ordered Sn0.3Si0.2Ge0.5 (space group R3m), +1.6% strain along [0001], no Poisson relaxation; GGA-PBE; N(E) within ~0.2 eV of EF: 0.074 states/eV per atom; strain-induced change in total energy: 2.215 meV/atom; stress along the uniaxial loading direction (positive for tension): 1.702 GPa
HfVTiO6 (space group P3m1), at 15 GPa; LDA; N(E) within ~0.2 eV of EF: 0.275 states/eV per atom; spin polarisation near the Fermi level: 99.98 %; maximum local spin moment: 0.974 μ_B
PdIn (space group Pm-3m), at 5 GPa; GGA-PBE; N(E) within ~0.2 eV of EF: 0.361 states/eV per atom; Fermi-surface average of vF: 10.14 10⁵ m/s
NNb2OP (space group P2/m); GGA-PBEsol; N(E) within ~0.2 eV of EF: 0.519 states/eV per atom
As2Hf3PRu3 (space group P-6), +3% biaxial strain parallel to (11-20), zero out-of-plane strain; GGA-PBE; N(E) within ~0.2 eV of EF: 0.554 states/eV per atom
PbNbO3 (lead niobium oxide) (space group Pm-3m), using the BaNbO3 cell parameters; LDA; N(E) within ~0.2 eV of EF: 0.396 states/eV per atom
PtSe (space group Fm-3m); WC; N(E) within ~0.2 eV of EF: 0.515 states/eV per atom; Fermi-surface average of vF: 10.99 10⁵ m/s; G_Hill: 32.32 GPa; VRH Young's modulus: 90.49 GPa; single-crystal elastic constant C11: 290.4 GPa; single-crystal elastic constant C12: 80.41 GPa
ordered HgS0.5Se0.5 (space group R-3m); GGA-PBEsol; N(E) within ~0.2 eV of EF: 0.463 states/eV per atom; Fermi-surface average of vF: 5.481 10⁵ m/s
NbRu intermetallic (space group P6_3/mmc); GGA-PBE; N(E) within ~0.2 eV of EF: 0.764 states/eV per atom; Fermi-surface average of vF: 5.039 10⁵ m/s
Na6ZnTl2 intermetallic (space group C2/m); GGA-PBE; N(E) within ~0.2 eV of EF: 0.426 states/eV per atom
Sc2BN3 (space group I4/mmm); WC; N(E) within ~0.2 eV of EF: 0.045 states/eV per atom
Be3Al (space group P-6m2); GGA-PBEsol; N(E) within ~0.2 eV of EF: 0.318 states/eV per atom; Fermi-surface average of vF: 8.211 10⁵ m/s
Hf3Nb3C4 (space group P3m1); rev-vdW-DF2; N(E) within ~0.2 eV of EF: 0.614 states/eV per atom
LaRu3Si2 (lanthanum ruthenium silicide) (space group P6/mmm); r²SCAN; N(E) within ~0.2 eV of EF: 0.842 states/eV per atom
NbO2 (niobium dioxide) (space group I4_1/amd); WC; N(E) within ~0.2 eV of EF: 0.258 states/eV per atom
TiCoCuAl intermetallic (space group Pmm2); SCAN; N(E) within ~0.2 eV of EF: 0.703 states/eV per atom; Fermi-surface average of vF: 3.351 10⁵ m/s
TaNiAl2 intermetallic (space group I4/mmm); GGA-PBEsol; N(E) within ~0.2 eV of EF: 0.822 states/eV per atom; Fermi-surface average of vF: 2.680 10⁵ m/s
Al (aluminum), initial space group I4/mmm; GGA-PBE; N(E) within ~0.2 eV of EF: 0.385 states/eV per atom; Fermi-surface average of vF: 14.84 10⁵ m/s; G_Hill: 32.95 GPa; VRH Young's modulus: 86.78 GPa; single-crystal elastic constant C11: 116.3 GPa; single-crystal elastic constant C12: 60.31 GPa; vs measured: shear modulus = 25 GPa, Young's modulus = 72 GPa (fcc, 298 K), C11 = 112 GPa (single crystal, 293 K), C12 = 62.2 GPa (fcc, single crystal, 298 K)
NiCu2AuSn2 intermetallic (space group I4mm); LAK; N(E) within ~0.2 eV of EF: 0.332 states/eV per atom
CuTe (copper monotelluride), two-dimensional (2D) nanosheet; GGA-PBE; N(E) within ~0.2 eV of EF: 0.351 states/eV per atom
LiLaCdP2 (lithium lanthanum cadmium phosphide) (space group Pmmm), at 5 GPa; GGA-PBE (remark: doubtful); N(E) within ~0.2 eV of EF: 0.212 states/eV per atom
ordered Zr0.5Ti0.5N (space group R-3m), under biaxial strain of -2.4% in the (0001) plane; GGA-PBE; N(E) within ~0.2 eV of EF: 0.383 states/eV per atom; strain-induced change in total energy: 18.08 meV/atom; average in-plane stress (tensile positive): -11.29 GPa
TiS2 (titanium disulfide) (space group P-3m1); LDA (remark: doubtful); N(E) within ~0.2 eV of EF: 0.215 states/eV per atom
Ti2Ru4PtAl3 intermetallic (space group R3m), uniaxial strain ε = -1.5% along [0001]; GGA-PBE; N(E) within ~0.2 eV of EF: 0.340 states/eV per atom; strain-induced change in total energy: 2.932 meV/atom; stress along the uniaxial loading direction (positive for tension): -4.351 GPa
Sb2Se2Te (space group R-3m), using the Ga2Se2Te cell parameters; r²SCAN+D3(BJ); N(E) within ~0.2 eV of EF: 0.158 states/eV per atom
AgB4C4In (space group P2/m); revTPSS; N(E) within ~0.2 eV of EF: 0.129 states/eV per atom
NaAg2 intermetallic (space group Fd-3m), at 2.5 GPa; GGA-PBEsol; N(E) within ~0.2 eV of EF: 0.265 states/eV per atom
Ta2WPtSi4 (space group Pm); LDA; N(E) within ~0.2 eV of EF: 0.595 states/eV per atom
Co3GeMoSi3 (space group R3), at 6 GPa; GGA-PBE; N(E) within ~0.2 eV of EF: 0.754 states/eV per atom
HfZrTiN3 (space group Imm2); GGA-PBEsol; N(E) within ~0.2 eV of EF: 0.377 states/eV per atom
TiCrP (space group P-62m); LDA; N(E) within ~0.2 eV of EF: 0.535 states/eV per atom
TiW intermetallic (space group Cmmm), uniaxial strain ε = -3% along [010]; GGA-PBE; N(E) within ~0.2 eV of EF: 1.431 states/eV per atom; Fermi-surface average of vF: 3.909 10⁵ m/s; strain-induced change in total energy: 11.58 meV/atom; stress along the uniaxial loading direction (positive for tension): -7.291 GPa